r2SCAN meta-GGA run on CaSc2Pd4Ga in R-3m finished: EFG Vzz (Ca) = 0.02 ×10²¹ V/m², EFG Vzz (Sc) = 2.80 ×10²¹ V/m², Sc-site field-gradient asymmetry parameter = 0.00, absolute value of the nuclear quadrupole coupling constant of scandium = 14.9 MHz, highest pure quadrupole resonance frequency of scandium = 3.19 MHz, EFG Vzz (Ga) = -3.22 ×10²¹ V/m²
r2SCAN meta-GGA run on Pd2AuSb in P4/mmm finished: formation energy from the elements = -0.23 eV atom⁻¹
r2SCAN+U+rVV10 run on Tl2CoBr4 in P21/m finished: average spin moment per Co atom including induced moments = 3 μ_B
r2SCAN meta-GGA run on CaMg2In2 in I4/mmm finished: V/N = 26.5 Å3/atom
r2SCAN shifted to the HSE06 gap run on Sr2NbO3N in Cmcm finished: computed excess of the optical onset over the energy gap = 0.01 eV, photon energy hν at the 10 per micron onset of direct absorption = 3.61 eV, direct contribution to the absorption coefficient at 589 nm = 4.3 per μm, ideal solar cell efficiency for a 0.5 μm thick absorber with direct absorption only = 31.4 %
r2SCAN meta-GGA run on Na3Er2TmO6 in C2/m (remark: 4f levels left out) finished: computed VBM–CBM gap = 5.01 eV
r2SCAN+U run on MnV4O12 in C2 finished: electron effective mass along [010] = 3.2 m_0, electron effective mass at 11° from the a axis = 4.1 m_0, electron effective mass at 11° from the normal to the ab plane = 12 m_0
r2SCAN+rVV10 run on C20H22Br2N2O2 in P-1 finished: average Bader volume of C = 10.3 Å3, average Bader volume of H = 5.1 Å3, average Bader volume of O = 20.3 Å3, average Bader volume of N = 11.0 Å3, average Bader volume of Br = 39.9 Å3
r2SCAN meta-GGA run on SrPtGa6 in P4/mmm finished: unscreened plasma frequency = 5.36 eV, rms band velocity at the Fermi level = 9.06 ×10⁵ m/s, product of electrical resistivity ρ and carrier mean free path λ = 16.1 ×10⁻¹⁶ Ω m², ħω_p,min = 3.67 eV, maximum Drude plasma frequency = 6.03 eV, ρ × λ (best axis) = 12.8 ×10⁻¹⁶ Ω m²
r2SCAN meta-GGA run on MgRhSn2 in Cmcm finished: first-neighbor distance r(Rh–Sn) = 2.72 Å, first-neighbor distance r(Mg–Rh) = 2.80 Å
HSE06 hybrid DFT run on C4H4O2 in P21 finished: computed VBM–CBM gap = 4.94 eV
r2SCAN meta-GGA run on La5PdAg2 in Pbam finished: volume-normalized absorption cross section of a small nanosphere in water (400–700 nm) = 23 μm²/μm³, volume-normalized absorption cross section of a small nanosphere in water (700–1350 nm) = 4.8 μm²/μm³
r2SCAN meta-GGA run on NaLiTiS3 in P21/m finished: bandgap (r2SCAN, SOC not included) = 1.04 eV
r2SCAN+rVV10 run on K6EuBr8 in Fm-3m finished: formation energy from the elements = -2.04 eV atom⁻¹
r2SCAN meta-GGA run on CuMgP2O7 in P-1 finished: formation energy from the elements = -2.28 eV atom⁻¹
r2SCAN meta-GGA run on KEu(SO4)2 in P-3m1 finished: computed min. direct gap = 0.57 eV